Simulation summary

| Crystal | Symmetry | Functional | Result |
|---|---|---|---|
| NaLaIn2Cl6 | R3, rhombohedral | r2SCAN+rVV10 | principal EFG component V_zz at the Na site 0.31 ×10²¹ V/m²; sodium electric field gradient (EFG) asymmetry parameter 0.00; abs(C_Q) for Na 0.784 MHz; frequency of the uppermost Na NQR line 0.392 MHz; principal EFG component V_zz at the La site 4.56 ×10²¹ V/m²; lanthanum electric field gradient (EFG) asymmetry parameter 0.00 |
| BaCaLa2Ru | P4/mmm, tetragonal | r²SCAN | principal EFG component V_zz at the Ba site 1.91 ×10²¹ V/m²; barium electric field gradient (EFG) asymmetry parameter 0.00; abs(C_Q) for Ba 10.9 MHz; frequency of the uppermost Ba NQR line 5.45 MHz; principal EFG component V_zz at the Ca site -6.14 ×10²¹ V/m²; calcium electric field gradient (EFG) asymmetry parameter 0.00 |